First-principles data

Calculations on polar orthorhombic (Pca21) Hf0.5Zr0.5O2 with Ge on 6.25% of the cation sites ((001) film at -3% biaxial strain, one quasi-random Hf15Zr15Ge2O64 cell, uniform polarization reversal through the tetragonal structure) with DFT-LDA (remark: the same calculation in r2SCAN+rVV10 missed its lab check; real films switch at far lower fields) yield an intrinsic coercive field from the path's steepest slope (forward) of 13.5 MV/cm and an intrinsic coercive field from the path's steepest slope (backward) of 13.8 MV/cm.
Calculations on F_i in MgO with HSE06 hybrid DFT (remark: a lower state may be missing; the guest may have taken a host atom's site; the host's gap may be too narrow; this method missed its lab check) yield a transition level above valence band (+1/-1) of 3.01 eV and a transition level below conduction band (+1/-1) of 3.52 eV.
With r2SCAN+rVV10, we obtain for the reaction O-H* + Hf(NEtMe)4 → O-Hf(NEtMe)3* + HNEtMe (first ligand exchange) on hydroxylated wurtzite ZnO(10-10), with 3.0 terminal OH, 3.0 bridging OH and 3.0 H2O per nm² (1.34 nm² cell) (remark: not checked against measurements; includes a rearrangement after desorption) a desorption energy of the gaseous product of -0.16 eV.
With LAK, we obtain for Ta3AlC2 [P6_3/mmc] (r2SCAN lattice parameters and atomic positions) a product ρλ of resistivity and mean free path (constant mean free path, along a) of 80.2 ×10⁻¹⁶ Ω m², a product ρλ of resistivity and mean free path (constant mean free path, along c) of 108 ×10⁻¹⁶ Ω m² and a product ρλ of resistivity and mean free path (constant mean free path, from the conductivity's mean over directions) of 87.8 ×10⁻¹⁶ Ω m².
With PBE0-D3(BJ)//ωB97X-D3(BJ), we obtain for the gas-phase dissociative ionization e⁻ + Ag(PMe3) → Ag⁺ + PMe3 + 2 e⁻ (remark: not checked against measurements) a thermochemical threshold energy at 0 K of 8.17 eV.
With harmonic transition-state theory on rev-vdW-DF2, we obtain for Al(N(CH3)2)2(acac)* dissociation into Al(N(CH3)2)2* and acac* on Al/Co-terminated CoAl(110) (acac: acetylacetonate) (remark: this method missed its lab check on barriers) a log10 of the forward rate constant in s⁻¹ (200 °C) of 6.2, a log10 of the forward rate constant in s⁻¹ (300 °C) of 7.7, a log10 of the forward rate constant in s⁻¹ (400 °C) of 8.7, a log10 of the backward rate constant in s⁻¹ (300 °C, per site at unit coverages) of 9.9 and a log10 of the reaction probability per collision from the gas (300 °C) of 0.0.
Calculations on a single N-for-O substitution in an amorphous oxide with cation composition In:Ga:Zn = 1:3:2 (O site, original bond lengths 1.89 Å (Ga) and 1.99, 1.99, 2.00 Å (Zn)) with HISS (remark: a learned potential made the glass; not checked against measurements, and a related check on crystals missed; a single hole may be bound too weakly; one site in one model) yield a transition level below conduction band (+1/0) of 1.12 eV, a transition level below conduction band (0/-1) of 1.57 eV, a transition level above valence band (+1/0) of 2.56 eV and a transition level above valence band (0/-1) of 2.12 eV.
Calculations on pseudomorphic Zr on Mo(100) (3 monolayers) with r2SCAN+rVV10 (remark: the slab's magnetism may be an artefact) yield a work function of 4.10 eV, a shortest distance from the first layer to substrate Mo of 2.89 Å, a magnitude of the top layer's Hirshfeld spin moment per atom of 0.57 μB and a top layer's d-band centre relative to the Fermi level of 1.50 eV.
Calculations on a Ga atom (bonded to 4 O; 3.39 Å from the defect) at an O vacancy holding one H (charge -1; as H on metal; the missing O was bonded to 2 In and 1 Ga; nearest metals In at 2.0 Å, In at 2.0 Å, In at 3.4 Å, In at 3.4 Å and In at 3.5 Å) in amorphous ternary oxide containing indium and gallium in a mole ratio of 3 to 1 with r2SCAN meta-GGA (remark: such values missed their lab check; a learned potential made the glass; metals trap two of the electrons, and in HSE06 such forms are almost never as stable as charge +1; the sign means little, as η is near 1) yield a quadrupole coupling C_Q of ⁷¹Ga of -9.6 MHz and a field-gradient asymmetry η of 0.96.
With transition-state theory on r2SCAN+rVV10, we obtain for the reaction [C2H3O2]* + Ru(acac)3 → acac* + [C2H3O2]Ru(acac)2 (Ru(acac)3 = tris(acetylacetonato)ruthenium) at a full inhibitor layer of acetic acid (bound by AcOH + NH2* → C2H3O2* + NH3; 4.3 per nm²) on a-Si3N4 slab terminated by NH2 (4.3 nm⁻²) and NH (4.3 nm⁻²) (1.16 nm² supercell, gas pressure 10 Pa) (remark: not checked against measurements; crowded by its periodic images; from a constrained structure, not a true saddle; its edge-sharing tetrahedra may be unusually reactive; one patch of a glass that a learned potential made; the slab has a lower form; with estimated vibrations) a log10 of the prefactor of the reaction from the adsorbed state in s⁻¹ (250 °C) of 11.6 and a log10 of the rate constant of the reaction from the adsorbed state in s⁻¹ (250 °C) of -27.5.
With B3LYP-D4/C-PCM, we obtain for the second intermediate in the aqueous cleavage of the Si-N bond of Si(OH)3-NHSiH3 (a cluster model of silicon nitride) by NH2OH (by its O) (3 further explicit waters, etchant at 1 mol/L, associative path; at this point: adduct) a Si-N distance (bond to the leaving group) of 2.053 Å.
Calculations on Ag_Si in alpha-quartz SiO2 (charge -2, spin 1/2, about C2 symmetry, nucleus: Ag with 4 O at 1.98 to 2.19 Å, part of the defect and with the most spin) with HSE06 hybrid DFT yield a net spin on the atom (in its Voronoi cell) of 0.588 electrons, a net s spin on the atom (in its PAW sphere) of 0.010 electrons, a net p spin on the atom (in its PAW sphere) of 0.003 electrons and a net d spin on the atom (in its PAW sphere) of 0.532 electrons.
With LAK ΔSCF on r2SCAN geometries, we obtain for an O atom (neighbours Ga at 1.86 Å (which has 5 O), Ga at 1.88 Å (5 O), Zn at 1.89 Å (4 O); 2.9 Å from the defect) at an O vacancy holding one H (charge -1; as H on metal; the missing O was bonded to 1 In, 2 Ga and 1 Zn; nearest metals Zn at 1.8 Å, Ga at 2.2 Å, Ga at 2.4 Å, In at 2.5 Å and Ga at 2.9 Å) in amorphous-phase InGaZnO4 (remark: not checked against measurements; a learned potential made the glass; it may ionize in a larger cell; metals trap two of the electrons, and in HSE06 such forms are almost never as stable as charge +1; includes a lasting rearrangement of the glass; without the cell's charged background, about 0.2 eV higher per unit of positive charge) a core-level O 1s binding-energy shift (relative to its element's mean in the defect-free film) of -0.28 eV.
With r2SCAN meta-GGA, we obtain for C_i in monoclinic HfO2 [P2_1/c] (net magnetization 1 μB (q = -3), 0 μB (q = -4), metastable geometry for q = -4) (remark: one charge is never the lowest (negative U); the same atoms are lower as another defect; such values missed their lab check) a relaxation energy (charge -3, from the geometry of charge -4) of 1.49 eV, a Huang Rhys factor (charge -3, from the geometry of charge -4) of 77, an effective phonon energy (charge -3, along the -3/-4 configuration coordinate) of 16 meV, a relaxation energy (charge -4, from the geometry of charge -3) of 1.19 eV, a Huang Rhys factor (charge -4, from the geometry of charge -3) of 65 and an effective phonon energy (charge -4, along the -3/-4 configuration coordinate) of 15 meV.
With scalar-relativistic MP2, we obtain for an isolated pair of neutral H and Ar atoms (lowest electronic state found, relative to the separate atoms) (remark: not checked against measurements) an interaction energy (1.2 Å apart) of 3.859 eV, an interaction energy (1.3 Å apart) of 2.954 eV, an interaction energy (1.4 Å apart) of 2.270 eV, an interaction energy (1.5 Å apart) of 1.743 eV, an interaction energy (1.6 Å apart) of 1.336 eV and an interaction energy (1.8 Å apart) of 0.773 eV.
Calculations on the gas-to-solid reaction forming one NiSi2(s) from Ni(CH2CHCH2)2(g) and 2 SiH3N(CH3)2(g), with 2 CH3NCH2(g), 3 C2H2(g) and 6 H2(g) as by-products with optB88-vdW//rev-vdW-DF2 (remark: this method missed its lab check, putting depositions too far uphill) yield an electronic reaction energy of 7.85 eV, a reaction free energy with each gas at 1 bar (200 °C) of 1.77 eV, a reaction free energy with each gas at 1 bar (300 °C) of 0.73 eV and a reaction free energy with each gas at 1 bar (400 °C) of -0.33 eV.